Simulation summary

Y4SeS2 (R-3m) | DFT (LDA) | formation energy per atom -1.89 eV atom⁻¹
Al4CuRu3 (P2/m) | DFT-PBEsol | formation energy per atom -0.48 eV atom⁻¹
Al2Cu4Y3 (C2/m) | DFT-HSE06 | formation energy per atom -0.38 eV atom⁻¹
VHf3O8 (P-4m2) | optB88-vdW (remark: doubtful: it includes the strain energy of another functional's geometry) | formation energy per atom -3.46 eV atom⁻¹
IrNiCo2Hf4 (Pmm2) | DFT-r2SCAN | formation energy per atom -0.53 eV atom⁻¹
CdMnSSe (Pmm2) | DFT-r2SCAN (remark: doubtful: it includes the strain energy of another functional's geometry) | formation energy per atom -0.87 eV atom⁻¹
Al2Fe3Si (P-3m1) | DFT-PBEsol | formation energy per atom -0.50 eV atom⁻¹
Ba2SO (Cc) | DFT-HSE06 | formation energy per atom -2.33 eV atom⁻¹
GaMoHf4 (P4/mcc) | DFT (LDA) (remark: doubtful: it includes the strain energy of another functional's geometry) | formation energy per atom -0.16 eV atom⁻¹
Al4Ga3As6Sb (Imm2) | DFT-PBEsol | formation energy per atom -0.33 eV atom⁻¹
TaLi2Na2O4 (C2/m) | DFT (LDA) (remark: doubtful: it includes the strain energy of another functional's geometry) | formation energy per atom -2.37 eV atom⁻¹
RbLiHfF6 (P312) | vdW-DF-C09 | formation energy per atom -3.64 eV atom⁻¹
Ru2Mo5 (C2/m) | BEEF-vdW (remark: doubtful: it includes the strain energy of another functional's geometry) | formation energy per atom 0.20 eV atom⁻¹
Y6CSb2S3 (C2/m) | SG4 | formation energy per atom -1.44 eV atom⁻¹
Sn2Cu2YCa (P-3m1) | r2SCAN+D3(BJ) | formation energy per atom -0.57 eV atom⁻¹
In2Si2S5O (Cm) | PBEsol+D3(BJ) (remark: doubtful: it includes the strain energy of another functional's geometry) | formation energy per atom -0.85 eV atom⁻¹
PbCdTe2 (P3m1) | rSCAN | formation energy per atom -0.39 eV atom⁻¹
ordered In0.5Al0.5P0.5Sb0.5 (Pmmm) | mBEEF (remark: doubtful: it includes the strain energy of another functional's geometry) | formation energy per atom 0.39 eV atom⁻¹
La3CuN3 (P4/mmm) | DFT-PBEsol | formation energy per atom -1.19 eV atom⁻¹
VNiCo4S8 (R3m) | DFT-r2SCAN (remark: doubtful: it includes the strain energy of another functional's geometry) | formation energy per atom -0.63 eV atom⁻¹
CoRuSc4 (P4/mmm) | BLYP (remark: doubtful: it includes the strain energy of another functional's geometry) | formation energy per atom -0.41 eV atom⁻¹
Al3CoMn2 (P4/mmm) | DFT-PBEsol | formation energy per atom -0.37 eV atom⁻¹
MgGeO3 (P4mm) | DFT (LDA) (remark: doubtful: it includes the strain energy of another functional's geometry) | formation energy per atom -2.18 eV atom⁻¹ [measured: MgGeO3 (phase not stated): formation enthalpy = -1208.3 kJ/mol, or -2.5046 eV/atom (298 K)]
Y4Al3GaO12 (P-1) | mBEEF (remark: doubtful: it includes the strain energy of another functional's geometry) | formation energy per atom -3.49 eV atom⁻¹
ordered In0.5Ga0.5P0.5As0.5 (Pm) | DFT-PBEsol | formation energy per atom -0.25 eV atom⁻¹
Co8W2TiTa (P3m1) | BEEF-vdW | formation energy per atom -0.06 eV atom⁻¹
Y3Si7 (Cmmm) | PET-MAD-S 1.6 (machine-learned potential) | formation energy per atom -0.35 eV atom⁻¹
Ag3Mn2 (I4/mmm) | BEEF-vdW (remark: not the ground state; doubtful: it includes the strain energy of another functional's geometry) | formation energy per atom 0.23 eV atom⁻¹
Ti4NbMoNi2 (P4/mmm) | OFR2 | formation energy per atom -0.21 eV atom⁻¹
Sr4Tl2Ge2BiAs (Pm) | DFT-PBEsol | formation energy per atom -0.57 eV atom⁻¹
PtHg5 (P-62m) | DFT (LDA) (remark: doubtful: it includes the strain energy of another functional's geometry) | formation energy per atom -0.05 eV atom⁻¹
La5BaTe8 (I-4) | r2SCAN+D4 | formation energy per atom -1.91 eV atom⁻¹